Simulation summary

According to PBEsol, Mg2Cd2HgSe5 (space group Imm2) has a lowest optical phonon frequency at Γ (imaginary shown as negative) of 24.71 1/cm.

At the MEAM (force field) level, MnCo (space group Pm-3m, no. 221) (+3.6% biaxial strain in the (110) plane, other dimensions held) shows a lowest optical phonon frequency at Γ (imaginary shown as negative) of 188.6 1/cm.

At the SevenNet-0 (machine-learned potential) level, CaLaAuCu (space group Amm2, no. 38) (on the lattice of CaLaPdCu) shows a lowest optical phonon frequency at Γ (imaginary shown as negative) of 69.15 1/cm.

According to PBEsol, Pb$_2$HfTiO$_6$ (space group Imm2, no. 44) (at 12 GPa) has a lowest optical phonon frequency at Γ (imaginary shown as negative) of 16.88 1/cm.